- amorphous SiO2 with 4.1 OH per nm², C atom (in C2H8N, which has no bond to the surface; bonded to 3 H and N; one of 2 alike) of reacted HNMe2 (turned into C2H8N (with H from the slab, with no bond to the surface)), coverage 0.69 per nm²: r2SCAN on r2SCAN+rVV10 geometries (remark: one small patch, and a learned potential made the glass; the surface is metastable, as it has a lower form; other products may be lower) initial-state Bader charge of C (no core hole) 0.28 e, Bader atomic charge q(C) in the core-hole final state, hole charge counted -0.81 e, gain in QTAIM electron population of the adsorbate due to the core hole (exaggerates the charge transfer) 0.08, difference between the highest and lowest initial-state C 1s shifts of like atoms 0.14 eV
- Ru(0001), with a quarter layer of O in hcp hollows (2×2), C atom (bonded to 3 H and C) of intact adsorbed BuNH2, coverage 0.99 per nm²: r2SCAN on r2SCAN+rVV10 geometries initial-state Bader charge of C (no core hole) 0.01 e
- pristine monoclinic HfO2(-111), C atom (bonded to O and 2 C) of intact adsorbed hexafluoroacetylacetone (enol), θ = 0.76 nm⁻²: r2SCAN on r2SCAN+rVV10 geometries (remark: at best metastable, as a reacted form is lower) initial-state Bader charge of C (no core hole) 0.76 e, Bader atomic charge q(C) in the core-hole final state, hole charge counted -0.40 e, gain in QTAIM electron population of the adsorbate due to the core hole (exaggerates the charge transfer) 0.21